Simulation summary

| formula | system | functional | remark | result |
|---|---|---|---|---|
| a-SiO₂ with an OH site density of 4.1 sites/nm² | reaction [C2H3O2]* + RuCp2 → C5H5* + [C2H3O2]Ru(C5H5) (RuCp2 = bis(cyclopentadienyl)ruthenium) at a full inhibitor layer of acetic acid (bound by AcOH + OH* → C2H3O2* + H2O; 3.4 per nm²), 1.45 nm² cell | ωB97M-V//r2SCAN+rVV10 | not checked against measurements; from a constrained structure, not a true saddle; one patch of a glass that a learned potential made; the slab has a lower form | transition-state level, with the zero of energy at the separated reactants 3.35 eV; activation barrier from the adsorbed state 4.10 eV |
| clean Ru(0001) | reaction Ta(NMe2)5 → Ta(NMe2)4* + NMe2* (Ta(NMe2)5 = pentakis(dimethylamido)tantalum) at a full inhibitor layer of bis(dimethylamino)dimethylsilane (bound by SiMe2(NMe2)2 → SiC6H17N2* + ½ H2; 1.9 per nm²), less one molecule per cell,, 1.57 nm² cell | rev-vdW-DF2//r2SCAN+rVV10 | not checked against measurements; an unconfirmed saddle; the inhibitors move aside, over an unknown barrier | transition-state level, with the zero of energy at the separated reactants 0.22 eV; activation barrier from the adsorbed state 1.26 eV; shift of the transition-state energy by the inhibitor, inhibited less uninhibited surface, each at its best site 1.81 eV |
| amorphous Al2O3 with 7.2 OH per nm² | reaction [C11H19O2]* + Mo(CO)6 → [C11H19O2]Mo(CO)5* + CO at a full inhibitor layer of 2,2,6,6-tetramethyl-3,5-heptanedione (enol) (bound by Hthd + OH* → C11H19O2* + H2O; 1.8 per nm²), 1.11 nm² cell | ωB97M-V//r2SCAN+rVV10 | not checked against measurements; one patch of a glass that a learned potential made; the slab has a lower form | transition-state level, with the zero of energy at the separated reactants 1.43 eV; activation barrier from the adsorbed state 1.89 eV; ΔE, separated reactants → adsorbed products 0.79 eV; ΔE_rxn (separated reactants → separated products) 1.00 eV |
| clean W(110) | reaction [CH2O]* + Mo(PhEt)2 → [CH2O]Mo(PhEt)* + PhEt (Mo(PhEt)2 = bis(ethylbenzene)molybdenum) at a full inhibitor layer of trimethoxy(propyl)silane (bound by Si(nPr)(OMe)3 → SiC5H13O2* + CH2O* + ½ H2; 2.0 per nm²), 1.48 nm² cell | rev-vdW-DF2//r2SCAN+rVV10 | not checked against measurements; from a constrained structure, not a true saddle; the true top may be higher | transition-state level, with the zero of energy at the separated reactants 1.66 eV; activation barrier from the adsorbed state 2.43 eV |
| NH₂/NH-terminated amorphous Si₃N₄ (4.3 NH₂/nm², 4.3 NH/nm²) | reaction Mo(CO)6 → Mo(CO)5* + CO at a full inhibitor layer of acetic acid (bound by AcOH + NH2* → C2H3O2* + NH3; 4.3 per nm²), 1.16 nm² cell | optB88-vdW//r2SCAN+rVV10 | not checked against measurements; its edge-sharing tetrahedra may be unusually reactive; one patch of a glass that a learned potential made; the slab has a lower form | transition-state level, with the zero of energy at the separated reactants 1.15 eV; activation barrier from the adsorbed state 1.93 eV; shift of the transition-state energy by the inhibitor, inhibited less uninhibited surface, each at its best site 0.73 eV; ΔE, separated reactants → adsorbed products 0.55 eV; ΔE_rxn (separated reactants → separated products) 0.77 eV |